First-principles data

Experimentally, CdTe (zinc blende, F-43m) has an electron affinity of 4.28 eV (300 K). We ran HSE06@PBE on a (11-20) slab of wurtzite CdTe (P63mc, No. 186) (11.7-Å-thick slab) and found that its EA is 3.77 eV.
When a (10-10) slab of Al1 As3 Ga2 In3 P3 (P31m, No. 157) (12.3-Å-thick slab) is calculated with PBE+D3(BJ), the EA is 3.79 eV.